Relaxed structures from a DFT study of these cases:
- MoO2Cl2 adsorbed on a full inhibitor layer of (dimethylamino)trimethylsilane (bound by SiMe3(NMe2) + H* → SiC3H9* + C2H7N; 3.1 per nm²) on hydroxylated monoclinic HfO2(-111), with 2.3 terminal OH and 2.3 bridging OH per nm²
- the reaction MoO2Cl2 → MoO2Cl* + Cl* at a full inhibitor layer of (dimethylamino)trimethylsilane (bound by SiMe3(NMe2) + H* → SiC3H9* + C2H7N; 3.1 per nm²) on hydroxylated monoclinic HfO2(-111), with 2.3 terminal OH and 2.3 bridging OH per nm²
- the reaction O-[C3H9Si]* + MoO2Cl2 → O-MoO2Cl* + [C3H9Si]Cl at a full inhibitor layer of (dimethylamino)trimethylsilane (bound by SiMe3(NMe2) + H* → SiC3H9* + C2H7N; 3.1 per nm²) on hydroxylated monoclinic HfO2(-111), with 2.3 terminal OH and 2.3 bridging OH per nm²
- the reaction O-H* + MoO2Cl2 → O-MoO2Cl* + HCl at a full inhibitor layer of (dimethylamino)trimethylsilane (bound by SiMe3(NMe2) + H* → SiC3H9* + C2H7N; 3.1 per nm²) on hydroxylated monoclinic HfO2(-111), with 2.3 terminal OH and 2.3 bridging OH per nm²
- MoO2Cl2 adsorbed on a full inhibitor layer of (dimethylamino)trimethylsilane (bound by SiMe3(NMe2) + H* → SiC3H9* + C2H7N; 3.1 per nm²), less one molecule per cell, on hydroxylated monoclinic HfO2(-111), with 2.3 terminal OH and 2.3 bridging OH per nm²
- the reaction O-[C3H9Si]* + MoO2Cl2 → O-MoOCl2(O[C3H9Si])* at a full inhibitor layer of (dimethylamino)trimethylsilane (bound by SiMe3(NMe2) + H* → SiC3H9* + C2H7N; 3.1 per nm²), less one molecule per cell, on hydroxylated monoclinic HfO2(-111), with 2.3 terminal OH and 2.3 bridging OH per nm²
- the reaction O-H* + MoO2Cl2 → O-MoO2Cl* + HCl at a full inhibitor layer of (dimethylamino)trimethylsilane (bound by SiMe3(NMe2) + H* → SiC3H9* + C2H7N; 3.1 per nm²), less one molecule per cell, on hydroxylated monoclinic HfO2(-111), with 2.3 terminal OH and 2.3 bridging OH per nm²

They can include metastable forms and reference structures, such as a clean host or a free molecule. Learned potentials proposed many of the starting structures, and made any amorphous part.

A slab (C12H44Hf36O78Si4), relaxed in r2SCAN+rVV10 with the first 45 atoms held:
174
Lattice="11.8704 0 0 -4.9449 11.0328 0 0 0 27.5" pbc="T T F"
H 5.751 0.775 6.004
H 0.148 4.439 6
H 6.411 8.122 6.001
O 6.536 0.742 6.556
O 0.933 4.409 6.553
O 7.196 8.091 6.554
H 7.313 2.317 6.789
H 1.708 5.995 6.787
H -3.897 9.674 6.787
O 7.827 3.063 7.194
O 2.221 6.74 7.193
O -3.384 10.418 7.194
O 10.59 0.437 7.717
O 4.985 4.115 7.717
O -0.62 7.793 7.717
O 4.18 0.523 7.891
O -1.425 4.201 7.891
O 4.84 7.878 7.891
O 1.743 1.992 8.309
Hf 9.5 2.307 8.263
O 8.008 5.67 8.308
Hf 3.895 5.984 8.263
O 2.403 9.348 8.307
Hf -1.71 9.662 8.263
Hf 6.26 0.164 8.485
O 8.253 0.694 8.528
Hf 3.756 2.563 8.468
Hf 0.655 3.841 8.484
O 2.648 4.372 8.528
Hf -1.849 6.241 8.467
Hf 6.92 7.519 8.484
O -2.957 8.05 8.527
Hf 4.416 9.918 8.467
Hf 0.508 0.409 8.787
Hf 6.774 4.087 8.787
Hf 1.168 7.764 8.787
O 5.817 2.115 9.188
O 0.213 5.793 9.187
O 6.478 9.47 9.187
O -0.555 2.245 9.378
O 5.71 5.923 9.378
O 0.105 9.6 9.378
O 8.502 3.201 9.728
O 2.897 6.879 9.728
O -2.708 10.556 9.728
O 3.709 2.801 10.434
O -1.899 6.481 10.438
O 4.379 10.15 10.43
O 6.622 0.156 10.783
O 1.017 3.838 10.783
O 7.29 7.513 10.794
O 0.206 0.299 10.95
O 6.472 3.984 10.943
O 0.858 7.655 10.944
Hf 5.489 1.98 11.29
Hf -0.118 5.661 11.293
Hf 6.164 9.328 11.295
Hf -0.261 2.292 11.539
O -1.394 4.088 11.541
Hf 5.999 5.973 11.543
O 4.876 7.765 11.542
Hf 0.39 9.645 11.549
O 4.214 0.416 11.555
O 9.647 1.672 11.732
Hf 8.514 3.497 11.747
O 4.035 5.362 11.715
Hf 2.905 7.171 11.746
O -1.575 9.031 11.723
Hf -2.698 10.846 11.754
Hf 8.366 0.112 11.979
Hf 2.751 3.813 12
Hf -2.852 7.478 12.027
O 1.788 1.808 12.332
O 8.032 5.479 12.348
O 2.432 9.155 12.323
O 7.235 1.951 12.508
O 1.625 5.636 12.512
O -3.972 9.308 12.536
O 4.535 2.969 12.854
O -1.1 6.585 12.88
O 5.168 10.235 12.868
O -0.198 2.727 13.542
O 6.055 6.388 13.57
O 0.416 10.015 13.562
O 8.834 3.542 13.892
O 3.258 7.214 13.899
O -2.34 10.917 13.912
O 8.045 -0.001 14.079
O 2.433 3.703 14.118
O -3.179 7.375 14.152
Hf 2.156 9.06 14.449
Hf 1.515 1.716 14.456
Hf 7.764 5.374 14.478
O 0.211 0.167 14.662
O 5.626 1.404 14.847
Hf 7.623 1.933 14.783
Hf 4.517 3.223 14.806
Hf 2.041 5.688 14.842
Hf -1.099 6.9 14.837
O 0.892 7.505 14.77
Hf 5.177 10.583 14.812
O 6.544 3.766 14.927
Hf -3.56 9.394 14.869
Hf -1.244 3.497 15.027
O 0.067 5.101 15.01
Hf 5.027 7.173 15.067
O 6.358 8.797 15.096
Hf -0.581 10.838 15.081
O 9.726 1.588 15.295
O 4.13 5.238 15.323
O -1.475 8.899 15.329
O -2.357 5.311 15.548
O 3.926 9.006 15.515
O 3.266 1.702 15.571
O 0.403 2.599 16.088
O 6.672 6.214 16.108
O 1.152 10.026 16.078
H 1.657 10.763 16.485
O 7.505 1.379 16.749
H 0.913 3.136 16.703
O 2.061 5.99 16.822
O -3.398 10.063 16.763
H -0.62 7.715 17.193
H 10.634 0.146 17.347
H -1.068 5.973 17.387
H 9.056 3.721 17.517
H 4.336 0.56 17.646
H 6.273 3.398 17.607
H 4.33 10.031 17.597
H 4.664 4.173 17.661
Si 6.398 5.909 17.715
H 4.165 7.059 17.654
H 10.537 2.76 17.772
C -0.526 6.817 17.822
H -0.454 9.837 17.943
Si 8.526 1.339 18.029
H 2.041 2.041 18.044
C 5.69 4.213 18.044
H 5.483 8.201 18.037
C 4.804 10.947 17.957
C 9.517 2.937 18.128
H 2.152 8.775 18.1
Si 1.278 6.459 18.173
C 5.12 7.18 18.185
Si -2.857 10.61 18.201
C -0.983 10.743 18.236
H 8.415 7.139 18.265
H 0.429 1.449 18.499
C 1.5 1.3 18.637
H 8.691 5.429 18.565
C 7.96 6.228 18.658
H -1.053 7.069 18.747
C 1.939 8.056 18.896
H 5.192 10.729 18.958
H 9.596 3.335 19.143
H 5.636 4.039 19.123
H 0.856 4.185 19.097
H 4.863 7.077 19.242
H -0.67 10.973 19.261
C 1.387 5.081 19.431
H 6.989 0.126 19.525
H 2.836 7.937 19.502
H 1.165 8.497 19.533
C 7.499 1.093 19.57
H 2.427 4.796 19.609
H 7.46 9.197 19.556
C -3.362 9.498 19.619
H 1.737 1.492 19.688
H 6.735 1.865 19.674
H 7.756 6.386 19.72
H -2.76 8.591 19.677
H 0.953 5.379 20.39
H 8.118 1.101 20.471
H -3.226 10.039 20.56

A slab (C12Cl2H44Hf36MoO80Si4), relaxed in r2SCAN+rVV10 with the first 45 atoms held:
179
Lattice="11.8704 0 0 -4.9449 11.0328 0 0 0 32.5" pbc="T T F"
H 5.751 0.775 6.004
H 0.148 4.439 6
H 6.411 8.122 6.001
O 6.536 0.742 6.556
O 0.933 4.409 6.553
O 7.196 8.091 6.554
H 7.313 2.317 6.789
H 1.708 5.995 6.787
H -3.897 9.674 6.787
O 7.827 3.063 7.194
O 2.221 6.74 7.193
O -3.384 10.418 7.194
O 10.59 0.437 7.717
O 4.985 4.115 7.717
O -0.62 7.793 7.717
O 4.18 0.523 7.891
O -1.425 4.201 7.891
O 4.84 7.878 7.891
O 1.743 1.992 8.309
Hf 9.5 2.307 8.263
O 8.008 5.67 8.308
Hf 3.895 5.984 8.263
O 2.403 9.348 8.307
Hf -1.71 9.662 8.263
Hf 6.26 0.164 8.485
O 8.253 0.694 8.528
Hf 3.756 2.563 8.468
Hf 0.655 3.841 8.484
O 2.648 4.372 8.528
Hf -1.849 6.241 8.467
Hf 6.92 7.519 8.484
O -2.957 8.05 8.527
Hf 4.416 9.918 8.467
Hf 0.508 0.409 8.787
Hf 6.774 4.087 8.787
Hf 1.168 7.764 8.787
O 5.817 2.115 9.188
O 0.213 5.793 9.187
O 6.478 9.47 9.187
O -0.555 2.245 9.378
O 5.71 5.923 9.378
O 0.105 9.6 9.378
O 8.502 3.201 9.729
O 2.897 6.879 9.728
O -2.708 10.556 9.728
O 3.726 2.812 10.434
O -1.892 6.498 10.43
O 4.382 10.181 10.431
O 6.63 0.189 10.797
O 1.028 3.838 10.788
O 7.289 7.515 10.779
O 0.855 7.666 10.95
O 0.197 0.299 10.95
O 6.477 3.978 10.953
Hf 5.489 1.988 11.304
Hf -0.114 5.663 11.284
Hf 6.16 9.331 11.291
O 4.203 0.409 11.511
Hf -0.261 2.298 11.53
O -1.399 4.087 11.486
Hf 5.997 5.983 11.548
O 4.869 7.769 11.487
Hf 0.39 9.673 11.574
Hf 8.521 3.512 11.746
O 4.049 5.363 11.745
Hf 2.905 7.196 11.731
O 9.644 1.681 11.757
O -1.554 9.022 11.774
Hf -2.698 10.833 11.754
Hf 8.369 0.116 11.99
Hf 2.779 3.799 12.002
Hf -2.862 7.478 12.014
O 1.791 1.798 12.305
O 8.025 5.492 12.333
O 2.424 9.194 12.291
O 1.643 5.637 12.488
O -3.989 9.297 12.519
O 7.241 1.955 12.589
O 4.543 2.882 12.885
O -1.151 6.506 12.868
O 5.14 10.202 12.884
O -0.19 2.781 13.528
O 6.091 6.498 13.561
O 0.49 10.209 13.6
O 3.296 7.291 13.841
O 8.903 3.593 13.884
O -2.353 10.852 13.893
O 8.062 0.046 14.135
O 2.422 3.723 14.101
O -3.171 7.406 14.143
Hf 1.541 1.707 14.397
Hf 2.178 9.066 14.421
Hf 7.771 5.421 14.46
O 0.859 7.503 14.455
O 0.192 0.179 14.598
O 6.546 3.776 14.704
Hf 2.052 5.742 14.716
Hf 7.721 2.014 14.757
Hf -1.086 6.924 14.804
Hf 5.185 10.597 14.825
Hf 4.52 3.325 14.866
Hf -3.575 9.417 14.879
Hf -1.182 3.548 15.046
O 0.119 5.147 15.11
O 4.135 5.292 15.113
Hf 5.016 7.198 15.082
O 6.362 8.831 15.173
Hf -0.636 10.778 15.177
O 3.344 1.665 15.308
O 9.699 1.654 15.326
O -1.498 8.889 15.356
O 5.853 1.404 15.533
O -2.334 5.353 15.516
O 3.932 9.026 15.507
O 0.481 2.562 16.032
O 1.074 9.684 16.037
O 6.659 6.165 16.106
O 2.322 6.414 16.597
H 1.018 2.958 16.725
O -3.344 10.219 16.735
H 1.38 9.725 16.951
O 7.66 2.177 17.067
H 4.148 10.688 17.075
H 9.741 4.129 17.237
H -0.412 7.626 17.207
O 4.433 0.339 17.261
H 10.773 0.331 17.291
Cl 4.655 3.524 17.393
H -0.618 5.847 17.396
H -3.153 8.076 17.368
Mo 5.868 1.262 17.629
H 5.146 8.321 17.627
C 9.767 0.232 17.718
Si 6.827 6.427 17.746
H -0.748 3.139 17.844
H -2.682 6.446 17.832
H 4.412 6.714 17.848
C -0.195 6.75 17.836
H 2.526 1.894 17.919
C 10.074 3.398 17.985
C 8.458 7.235 18.006
Si 8.97 1.884 18.111
Si 1.644 6.581 18.074
C 5.259 7.354 18.129
O 6.87 0.006 18.188
Si -3.136 10.556 18.34
H 7.324 4.087 18.383
H 2.848 8.758 18.351
H -0.954 9.295 18.383
H 0.841 1.773 18.496
C 1.853 1.375 18.602
H 4.904 10.664 18.622
H 1.619 4.152 18.688
H -0.714 6.935 18.777
H 10.016 3.956 18.923
C 6.95 4.969 18.899
H 6.641 9.268 18.934
H -3.302 7.549 19.044
C 2.242 8.107 18.982
C 1.96 5.084 19.145
C -1.617 9.749 19.116
H 5.144 7.545 19.197
H 1.396 8.697 19.344
H 6.012 4.692 19.375
H 3.021 4.954 19.369
C 7.302 9.977 19.424
H 2.184 1.598 19.62
H 7.67 5.231 19.68
H -1.037 10.498 19.659
Cl 5.378 1.852 19.829
H 2.85 7.845 19.85
H -1.906 8.978 19.831
H 6.699 10.822 19.76
C 8.6 1.817 19.938
H 1.431 5.195 20.096
H 8.049 0.933 20.254
H 8.095 2.703 20.322
H -4.171 9.492 20.32
H 9.594 1.778 20.403

A slab (C12Cl2H44Hf36MoO80Si4), relaxed in r2SCAN+rVV10 with the first 45 atoms held:
179
Lattice="11.8704 0 0 -4.9449 11.0328 0 0 0 32.5" pbc="T T F"
H 5.751 0.775 6.004
H 0.148 4.439 6
H 6.411 8.122 6.001
O 6.536 0.742 6.556
O 0.933 4.409 6.553
O 7.196 8.091 6.554
H 7.313 2.317 6.789
H 1.708 5.995 6.787
H -3.897 9.674 6.787
O 7.827 3.063 7.194
O 2.221 6.74 7.193
O -3.384 10.418 7.194
O 10.59 0.437 7.717
O 4.985 4.115 7.717
O -0.62 7.793 7.717
O 4.18 0.523 7.891
O -1.425 4.201 7.891
O 4.84 7.878 7.891
O 1.743 1.992 8.309
Hf 9.5 2.307 8.263
O 8.008 5.67 8.308
Hf 3.895 5.984 8.263
O 2.403 9.348 8.307
Hf -1.71 9.662 8.263
Hf 6.26 0.164 8.485
O 8.253 0.694 8.528
Hf 3.756 2.563 8.468
Hf 0.655 3.841 8.484
O 2.648 4.372 8.528
Hf -1.849 6.241 8.467
Hf 6.92 7.519 8.484
O -2.957 8.05 8.527
Hf 4.416 9.918 8.467
Hf 0.508 0.409 8.787
Hf 6.774 4.087 8.787
Hf 1.168 7.764 8.787
O 5.817 2.115 9.188
O 0.213 5.793 9.187
O 6.478 9.47 9.187
O -0.555 2.245 9.378
O 5.71 5.923 9.378
O 0.105 9.6 9.378
O 8.502 3.201 9.729
O 2.897 6.879 9.728
O -2.708 10.556 9.728
O 3.724 2.805 10.433
O -1.893 6.499 10.431
O 4.38 10.177 10.43
O 6.629 0.188 10.793
O 1.028 3.838 10.789
O 7.289 7.508 10.78
O 0.197 0.3 10.947
O 0.856 7.666 10.949
O 6.479 3.979 10.955
Hf 5.489 1.986 11.303
Hf -0.117 5.665 11.286
Hf 6.163 9.33 11.288
O 4.204 0.406 11.519
Hf -0.262 2.298 11.524
O -1.401 4.089 11.488
O 4.873 7.77 11.499
Hf 5.997 5.982 11.559
Hf 0.392 9.67 11.57
O 9.642 1.686 11.75
Hf 8.518 3.513 11.749
O 4.047 5.361 11.735
Hf 2.908 7.196 11.729
O -1.552 9.02 11.775
Hf -2.699 10.826 11.756
Hf 8.367 0.12 11.988
Hf 2.781 3.797 11.998
Hf -2.864 7.478 12.022
O 1.787 1.79 12.306
O 8.025 5.491 12.347
O 2.43 9.194 12.289
O 1.647 5.638 12.488
O -3.991 9.296 12.509
O 7.24 1.954 12.587
O 4.545 2.88 12.88
O -1.152 6.511 12.871
O 5.157 10.233 12.875
O -0.188 2.779 13.523
O 6.077 6.469 13.578
O 0.497 10.204 13.592
O 3.3 7.29 13.835
O 8.899 3.582 13.888
O -2.376 10.838 13.909
O 8.063 0.047 14.13
O 2.416 3.712 14.09
O -3.173 7.406 14.154
Hf 1.54 1.713 14.395
O 0.858 7.503 14.447
Hf 2.182 9.059 14.422
Hf 7.759 5.42 14.473
O 0.206 0.177 14.699
O 6.546 3.768 14.719
Hf 2.054 5.735 14.704
Hf 7.723 2.01 14.769
Hf -1.085 6.926 14.811
Hf 5.182 10.587 14.815
Hf 4.519 3.314 14.864
Hf -3.587 9.4 14.919
Hf -1.183 3.543 15.038
O 0.127 5.146 15.089
O 4.133 5.267 15.087
Hf 4.992 7.19 15.102
O 6.341 8.807 15.097
Hf -0.624 10.774 15.16
O 3.346 1.645 15.297
O 9.694 1.65 15.347
O -1.501 8.901 15.371
O 5.856 1.389 15.539
O -2.328 5.35 15.505
O 3.932 9.039 15.509
O 0.489 2.609 16.028
O 1.078 9.683 16.032
O 6.644 6.172 16.136
O 2.446 6.531 16.54
H 0.477 2.057 16.816
H 1.393 9.736 16.943
O -3.48 10.005 16.851
O 7.643 2.195 17.088
H -0.276 7.722 17.111
H 4.138 10.71 17.108
H 9.812 4.124 17.196
O 4.416 0.321 17.258
H -0.517 5.936 17.264
H 10.76 0.305 17.37
Cl 4.63 3.488 17.384
H -2.879 7.808 17.373
Mo 5.848 1.248 17.632
C -0.098 6.831 17.728
H 4.55 7.389 17.714
H 5.732 8.72 17.662
C 9.739 0.253 17.768
H 2.323 1.761 17.774
H -2.657 6.128 17.849
Si 6.86 6.492 17.763
H -0.741 3.234 18.031
C 10.058 3.435 18.014
Si 1.727 6.591 18.013
C 8.609 7.017 18.014
Si 8.952 1.919 18.13
C 5.521 7.743 18.095
O 1.91 11.027 18.193
H 1.644 4.134 18.328
H -0.899 9.291 18.392
Si -3.165 10.41 18.419
H 2.834 8.794 18.489
C 1.79 1.247 18.575
H 7.134 4.18 18.637
H 0.765 1.633 18.65
H -0.645 6.997 18.655
H 4.825 10.692 18.681
H 9.856 4.045 18.9
C 1.927 4.989 18.947
C 6.702 5.111 19.003
H -3.1 7.32 19.049
C 2.347 8.009 19.068
C -1.586 9.68 19.138
H 5.355 7.882 19.164
H 2.951 4.817 19.283
H 5.687 4.897 19.328
H 2.279 1.539 19.509
H 1.51 8.473 19.598
H 6.442 10.293 19.586
C -4.429 9.885 19.707
H -1.054 10.452 19.699
Cl 5.358 1.843 19.831
H 1.282 4.994 19.832
H 3.06 7.667 19.82
H 7.361 8.808 19.84
H -1.823 8.875 19.836
H 7.281 5.424 19.879
C 8.576 1.865 19.956
H 8.028 0.981 20.274
H 8.064 2.749 20.335
H 9.568 1.834 20.426
H -4.03 10.289 20.646

A slab (C12H44Hf36O78Si4), relaxed in r2SCAN+rVV10 with the first 45 atoms held:
174
Lattice="11.8704 0 0 -4.9449 11.0328 0 0 0 27.5" pbc="T T F"
H 5.751 0.775 6.004
H 0.148 4.439 6
H 6.411 8.122 6.001
O 6.536 0.742 6.556
O 0.933 4.409 6.553
O 7.196 8.091 6.554
H 7.313 2.317 6.789
H 1.708 5.995 6.787
H -3.897 9.674 6.787
O 7.827 3.063 7.194
O 2.221 6.74 7.193
O -3.384 10.418 7.194
O 10.59 0.437 7.717
O 4.985 4.115 7.717
O -0.62 7.793 7.717
O 4.18 0.523 7.891
O -1.425 4.201 7.891
O 4.84 7.878 7.891
O 1.743 1.992 8.309
Hf 9.5 2.307 8.263
O 8.008 5.67 8.308
Hf 3.895 5.984 8.263
O 2.403 9.348 8.307
Hf -1.71 9.662 8.263
Hf 6.26 0.164 8.485
O 8.253 0.694 8.528
Hf 3.756 2.563 8.468
Hf 0.655 3.841 8.484
O 2.648 4.372 8.528
Hf -1.849 6.241 8.467
Hf 6.92 7.519 8.484
O -2.957 8.05 8.527
Hf 4.416 9.918 8.467
Hf 0.508 0.409 8.787
Hf 6.774 4.087 8.787
Hf 1.168 7.764 8.787
O 5.817 2.115 9.188
O 0.213 5.793 9.187
O 6.478 9.47 9.187
O -0.555 2.245 9.378
O 5.71 5.923 9.378
O 0.105 9.6 9.378
O 8.502 3.201 9.728
O 2.897 6.879 9.728
O -2.708 10.556 9.728
O 3.706 2.797 10.434
O -1.899 6.479 10.437
O 4.375 10.149 10.43
O 6.62 0.153 10.784
O 1.018 3.834 10.78
O 7.288 7.509 10.792
O 0.208 0.301 10.949
O 6.474 3.985 10.942
O 0.86 7.656 10.944
Hf 5.488 1.981 11.291
Hf -0.115 5.658 11.29
Hf 6.162 9.327 11.294
Hf -0.26 2.291 11.54
O -1.392 4.088 11.541
Hf 5.999 5.971 11.546
O 4.877 7.766 11.55
Hf 0.391 9.64 11.541
O 4.215 0.415 11.57
O 9.65 1.673 11.732
Hf 8.516 3.498 11.747
O 4.034 5.364 11.71
O -1.577 9.03 11.715
Hf 2.905 7.17 11.75
Hf -2.702 10.843 11.753
Hf 8.365 0.115 11.98
Hf 2.75 3.816 12.002
Hf -2.855 7.479 12.024
O 1.788 1.805 12.34
O 2.436 9.153 12.335
O 8.037 5.476 12.353
O 7.242 1.955 12.499
O 1.626 5.631 12.507
O -3.978 9.306 12.529
O 4.537 2.987 12.843
O -1.095 6.59 12.876
O 5.176 10.252 12.864
O -0.193 2.73 13.544
O 6.057 6.381 13.57
O 0.413 9.983 13.553
O 8.846 3.535 13.902
O 3.249 7.209 13.908
O -2.367 10.901 13.912
O 8.046 0.002 14.082
O 2.431 3.691 14.127
O -3.177 7.375 14.147
Hf 1.521 1.72 14.46
Hf 7.771 5.376 14.485
Hf 2.149 9.053 14.462
O 0.21 0.172 14.718
O 5.63 1.391 14.768
Hf 7.621 1.936 14.791
Hf 4.524 3.214 14.799
Hf -1.094 6.896 14.827
O 0.89 7.501 14.794
Hf 5.169 10.578 14.808
O 6.548 3.766 14.93
Hf 2.046 5.677 14.867
Hf -3.566 9.383 14.889
Hf -1.239 3.495 15.031
O 0.077 5.087 15.006
Hf -0.581 10.838 15.042
Hf 5.023 7.165 15.067
O 6.344 8.796 15.068
O 4.153 5.222 15.304
O 9.717 1.581 15.358
O -1.482 8.889 15.353
O 3.291 1.67 15.545
O 3.921 9.012 15.512
O -2.346 5.321 15.562
O 0.369 2.573 16.128
O 6.695 6.241 16.097
O 1.107 10.058 16.101
H 1.618 10.815 16.466
H 0.085 1.811 16.648
O 7.403 1.411 16.739
O 2.136 6.026 16.81
O -3.459 10.008 16.797
H 6.428 3.525 17.649
H 4.197 7.069 17.643
H 5.353 10.99 17.596
H 9.044 3.594 17.679
H 4.797 4.225 17.74
Si 6.471 6.018 17.725
H -0.855 6.599 17.659
H 3.9 9.965 17.685
H -0.509 4.875 17.864
H 5.475 8.294 17.877
H -0.624 9.504 17.976
Si 8.226 1.285 18.148
H 3.356 1.421 18.081
C 5.826 4.313 18.106
C 5.16 7.279 18.133
H 1.535 8.688 18.113
C 4.407 10.823 18.131
H 1.654 1.825 18.153
H 8.842 5.695 18.335
C -0.31 5.869 18.268
Si 1.523 6.224 18.31
H 8.401 7.395 18.276
Si -2.95 10.357 18.314
H 10.322 2.62 18.419
C 9.25 2.837 18.444
C 2.408 1.139 18.543
C 8.059 6.408 18.593
C -1.392 9.424 18.749
C 1.779 7.977 18.907
H -1.566 8.36 18.918
H 2.24 3.994 19.13
H 4.684 10.536 19.149
H 5.802 4.137 19.185
H 4.931 7.276 19.202
H 2.803 8.169 19.229
H 6.474 0.041 19.349
H -0.752 5.921 19.267
H 9.042 3.311 19.406
H 7.066 9.037 19.392
C 6.982 0.997 19.511
H 6.218 1.776 19.539
C 2.332 5.022 19.489
H 2.497 1.325 19.619
H 3.396 5.235 19.61
C -4.268 9.966 19.587
H 6.868 10.771 19.65
H 7.95 6.42 19.68
H -0.972 9.838 19.671
H 1.119 8.188 19.753
H 7.459 0.952 20.494
H 1.87 5.075 20.478
H -3.8 9.878 20.572

A slab (C12Cl2H44Hf36MoO80Si4), relaxed in r2SCAN+rVV10 with the first 45 atoms held:
179
Lattice="11.8704 0 0 -4.9449 11.0328 0 0 0 32.5" pbc="T T F"
H 5.751 0.775 6.004
H 0.148 4.439 6
H 6.411 8.122 6.001
O 6.536 0.742 6.556
O 0.933 4.409 6.553
O 7.196 8.091 6.554
H 7.313 2.317 6.789
H 1.708 5.995 6.787
H -3.897 9.674 6.787
O 7.827 3.063 7.194
O 2.221 6.74 7.193
O -3.384 10.418 7.194
O 10.59 0.437 7.717
O 4.985 4.115 7.717
O -0.62 7.793 7.717
O 4.18 0.523 7.891
O -1.425 4.201 7.891
O 4.84 7.878 7.891
O 1.743 1.992 8.309
Hf 9.5 2.307 8.263
O 8.008 5.67 8.308
Hf 3.895 5.984 8.263
O 2.403 9.348 8.307
Hf -1.71 9.662 8.263
Hf 6.26 0.164 8.485
O 8.253 0.694 8.528
Hf 3.756 2.563 8.468
Hf 0.655 3.841 8.484
O 2.648 4.372 8.528
Hf -1.849 6.241 8.467
Hf 6.92 7.519 8.484
O -2.957 8.05 8.527
Hf 4.416 9.918 8.467
Hf 0.508 0.409 8.787
Hf 6.774 4.087 8.787
Hf 1.168 7.764 8.787
O 5.817 2.115 9.188
O 0.213 5.793 9.187
O 6.478 9.47 9.187
O -0.555 2.245 9.378
O 5.71 5.923 9.378
O 0.105 9.6 9.378
O 8.502 3.201 9.729
O 2.897 6.879 9.728
O -2.708 10.556 9.728
O 3.707 2.787 10.433
O -1.901 6.461 10.432
O 4.367 10.145 10.44
O 6.625 0.152 10.798
O 1.013 3.829 10.778
O 7.279 7.521 10.797
O 0.208 0.296 10.949
O 6.469 3.976 10.944
O 0.861 7.658 10.941
Hf 5.499 1.98 11.295
Hf -0.109 5.651 11.29
Hf 6.134 9.344 11.315
Hf -0.265 2.287 11.539
Hf 6 5.966 11.544
Hf 0.394 9.641 11.541
O 4.219 0.415 11.575
O -1.388 4.089 11.573
O 4.874 7.767 11.582
O 9.642 1.676 11.712
O 4.032 5.361 11.698
O -1.587 9.032 11.692
Hf -2.692 10.854 11.741
Hf 8.512 3.486 11.752
Hf 2.901 7.164 11.751
Hf 8.376 0.116 12.022
Hf 2.752 3.812 11.994
Hf -2.848 7.464 11.985
O 1.778 1.805 12.331
O 8.041 5.47 12.334
O 2.432 9.151 12.347
O 7.241 1.949 12.522
O 1.623 5.628 12.495
O -3.972 9.307 12.552
O 4.533 2.976 12.847
O -1.076 6.63 12.859
O 5.192 10.292 12.891
O -0.229 2.659 13.557
O 6.04 6.319 13.563
O 0.378 9.938 13.564
O 8.826 3.543 13.916
O 3.207 7.188 13.915
O -2.364 10.896 13.89
O 2.42 3.688 14.104
O -3.181 7.342 14.098
O 3.077 11.029 14.13
Hf 1.499 1.709 14.456
Hf 7.757 5.358 14.477
Hf 2.137 9.035 14.463
Hf -3.592 9.316 14.74
O 0.271 0.114 14.839
O 5.61 1.382 14.8
Hf 4.501 3.214 14.801
Hf -1.107 6.89 14.812
Hf 7.604 1.939 14.855
O 6.524 3.759 14.929
O 0.027 5.089 14.881
Hf 2.011 5.641 14.879
O 0.878 7.487 14.902
O 6.33 8.743 14.942
Hf 5.152 10.585 14.911
Hf -1.252 3.485 15.039
Hf 5.006 7.157 15.046
Hf -0.597 10.841 15.045
O 9.68 1.599 15.345
O 4.12 5.222 15.299
O -1.587 8.921 15.386
O 3.255 1.669 15.545
O 3.903 8.987 15.504
O -2.35 5.338 15.569
O 0.422 2.641 16.068
O 6.693 6.239 16.08
O 1.089 10.021 16.084
H 1.613 10.741 16.481
O 7.359 1.534 16.838
H 0.466 2.138 16.9
O 1.977 5.682 16.857
O -3.747 9.412 16.985
O 5.646 10.538 17.073
H 3.314 0.143 17.537
H 4.633 4.225 17.461
H 3.959 6.794 17.49
H 6.249 3.47 17.591
H 5.069 8.191 17.563
Si 6.31 5.972 17.67
H 5.028 0.601 17.819
H 10.256 1.827 17.775
H -0.921 5.669 17.754
H -1.453 8.245 17.77
H 0.311 8.288 17.85
H 3.508 9.85 17.804
C 4.896 7.174 17.926
H 2.412 2.951 18.005
H -0.561 3.956 17.975
C 5.609 4.276 17.953
Mo 7.067 10.353 18.049
O 0.781 0.89 18.211
C 4.081 0.344 18.296
Si 7.921 1.21 18.351
C -0.36 4.957 18.359
Si 1.492 5.232 18.35
H 8.591 5.571 18.453
C -0.601 8.315 18.451
C 9.569 2.04 18.59
H 9.386 3.119 18.617
H 8.206 7.282 18.596
H 1.936 10.01 18.555
C 2.961 10.386 18.579
C 7.802 6.277 18.729
H 3.724 1.231 18.823
C 2.272 3.611 18.865
H 5.436 4.111 19.018
H 4.671 7.295 18.987
H -0.617 7.464 19.13
H 3.241 3.755 19.343
H 2.004 7.531 19.253
H -0.77 4.988 19.374
Si -0.78 9.887 19.403
H 10.052 1.776 19.535
H 3.388 10.113 19.546
H 1.626 3.082 19.571
C 1.981 6.511 19.64
H 5.829 1.776 19.701
C 6.908 1.906 19.774
H 7.579 6.139 19.79
H 7.114 2.966 19.925
H 2.971 6.287 20.042
Cl 6.084 9.574 19.976
Cl -2.73 9.778 20.193
H 1.283 6.487 20.482
H 7.243 1.384 20.676
H 1.336 10.003 20.707
C 0.27 10.019 20.929
H 0.045 10.938 21.474
H 0.046 9.174 21.583
